amorphous Ga-Zn oxide (Ga:Zn = 1:2), Zn atom (bonded to 4 O; 3.32 Å from the defect) at an O vacancy (charge +2; the missing O was bonded to 1 Ga and 3 Zn; nearest metals Ga at 2.1 Å, Zn at 2.4 Å, Zn at 2.4 Å, Zn at 2.6 Å and Zn at 3.3 Å) by LAK on r2SCAN geometries (remark: such values missed their lab check; a learned potential made the glass; includes a lasting rearrangement of the glass) → ⁶⁷Zn NMR quadrupolar coupling parameter C_Q -22.4 MHz
indium zinc oxide (amorphous, 1 In per 5 Zn), Zn atom (bonded to 4 O; 2.72 Å from the defect) at interstitial H (charge -1; as a hydroxyl; nearest metals Zn at 2.4 Å, Zn at 2.4 Å, Zn at 2.4 Å, Zn at 2.6 Å and Zn at 2.7 Å) by r2SCAN (remark: such values missed their lab check; a learned potential made the glass; metals trap two of the electrons, and in HSE06 such forms are almost never as stable as charge +1; includes a lasting rearrangement of the glass) → ⁶⁷Zn NMR quadrupolar coupling parameter C_Q 38.4 MHz, asymmetry η$_Q$ of the quadrupole coupling tensor 0.45
In-Ga-Zn oxide (amorphous, 1:3:6 metal atomic ratio), Zn atom (bonded to 4 O; 2.81 Å from the defect) at an O vacancy holding one H (charge +1; as H on metal; the missing O was bonded to 4 Zn; nearest metals Zn at 1.8 Å, Zn at 2.1 Å, Zn at 2.7 Å, Zn at 2.8 Å and Ga at 3.5 Å) by r2SCAN (remark: such values missed their lab check; a learned potential made the glass) → ⁶⁷Zn NMR quadrupolar coupling parameter C_Q 39.1 MHz, asymmetry η$_Q$ of the quadrupole coupling tensor 0.22
InGaZnO$_4$ quenched into the amorphous state at 270 K ps⁻¹, Zn atom (bonded to 4 O; 2.99 Å from the defect) at an O vacancy with one H 4.0 Å away (charge -1; as H on metal; the missing O was bonded to 2 In and 1 Ga; the metals nearest to the vacant site are Zn at 1.7 Å, In at 2.0 Å, In at 2.5 Å, Zn at 3.0 Å and Ga at 3.5 Å) by r2SCAN (remark: such values missed their lab check; a learned potential made the glass; it may ionize in a larger cell; metals trap two of the electrons, and in HSE06 such forms are almost never as stable as charge +1) → ⁶⁷Zn NMR quadrupolar coupling parameter C_Q 23.3 MHz, asymmetry η$_Q$ of the quadrupole coupling tensor 0.54
amorphous In-Ga-Zn oxide (In:Ga:Zn = 5:1:6), Zn atom (bonded to 4 O; 2.58 Å from the defect) at an O vacancy (charge +2; the missing O was bonded to 4 Zn; nearest metals Zn at 2.5 Å, Zn at 2.6 Å, Zn at 2.6 Å, Zn at 2.9 Å and Zn at 3.0 Å) by HSE06 on r2SCAN geometries (remark: such values missed their lab check; a learned potential made the glass) → ⁶⁷Zn NMR quadrupolar coupling parameter C_Q 34.0 MHz
In-Ga-Zn oxide (amorphous, 2:3:1 metal atomic ratio), Zn atom (with a share of the trapped electrons; neighbours O at 1.92, 1.93 and 1.98 Å; nearest metal Ga at 2.32 Å; 4.32 Å from the defect) at interstitial H (charge -1; as a hydroxyl; nearest metals In at 2.6 Å, Ga at 2.8 Å, In at 2.9 Å, Ga at 3.0 Å and In at 3.1 Å) by r2SCAN (remark: such values missed their lab check; a learned potential made the glass; metals trap two of the electrons, and in HSE06 such forms are almost never as stable as charge +1; includes a lasting rearrangement of the glass; the sign means little, as η is near 1) → ⁶⁷Zn NMR quadrupolar coupling parameter C_Q 8.7 MHz, asymmetry η$_Q$ of the quadrupole coupling tensor 0.92
In-Ga-Zn oxide (amorphous, 2:1:3 metal atomic ratio), Zn atom (bonded to 4 O at 1.95 to 2.05 Å), defect-free, quenched sample 5 by r2SCAN (remark: such values missed their lab check; a learned potential made the glass) → ⁶⁷Zn NMR quadrupolar coupling parameter C_Q 21.7 MHz, asymmetry η$_Q$ of the quadrupole coupling tensor 0.73
indium zinc oxide (amorphous, 1 In per 2 Zn), Zn atom (bonded to 4 O; 3.87 Å from the defect) at an O vacancy holding two H (charge +2; as one H on metal and a hydroxyl; the missing O was bonded to 1 In and 3 Zn; nearest metals Zn at 1.7 Å, In at 1.9 Å, Zn at 2.2 Å, Zn at 2.7 Å and In at 3.3 Å) by HSE06 on r2SCAN geometries (remark: such values missed their lab check; a learned potential made the glass; the sign means little, as η is near 1) → ⁶⁷Zn NMR quadrupolar coupling parameter C_Q -13.5 MHz
amorphous Ga-Zn oxide (Ga:Zn = 1:5), Zn atom (bonded to 4 O at 1.89 to 1.99 Å), defect-free, quenched sample 6 by r2SCAN (remark: such values missed their lab check; a learned potential made the glass) → ⁶⁷Zn NMR quadrupolar coupling parameter C_Q 17.6 MHz, asymmetry η$_Q$ of the quadrupole coupling tensor 0.13
gallium zinc oxide (amorphous, 1 Ga per 1 Zn), Zn atom (bonded to 4 O; 3.32 Å from the defect) at an O vacancy (charge 0; the missing O was bonded to 2 Ga and 1 Zn; nearest metals Ga at 1.2 Å, Ga at 1.7 Å, Zn at 2.7 Å, Ga at 3.1 Å and Zn at 3.3 Å) by HSE06 on r2SCAN geometries (remark: such values missed their lab check; a learned potential made the glass) → ⁶⁷Zn NMR quadrupolar coupling parameter C_Q 36.0 MHz
amorphous In-Zn oxide (In:Zn = 1:3), Zn atom (bonded to 4 O; 2.41 Å from the defect) at an O vacancy (charge +2; the missing O was bonded to 1 In and 3 Zn; nearest metals Zn at 2.2 Å, Zn at 2.4 Å, Zn at 2.4 Å, In at 2.6 Å and Zn at 3.1 Å) by HSE06 on r2SCAN geometries (remark: such values missed their lab check; a learned potential made the glass) → ⁶⁷Zn NMR quadrupolar coupling parameter C_Q 47.1 MHz
indium zinc oxide (amorphous, 1 In per 1 Zn), Zn atom (with a share of the trapped electrons; neighbours O at 1.93, 2.03 and 2.15 Å; nearest metal In at 2.60 Å; 1.76 Å from the defect) at an O vacancy (charge 0; the missing O was bonded to 1 In and 2 Zn; nearest metals In at 1.2 Å, Zn at 1.8 Å, Zn at 1.8 Å, In at 3.4 Å and Zn at 3.5 Å) by LAK on r2SCAN geometries (remark: such values missed their lab check; a learned potential made the glass) → ⁶⁷Zn NMR quadrupolar coupling parameter C_Q -21.1 MHz, asymmetry η$_Q$ of the quadrupole coupling tensor 0.80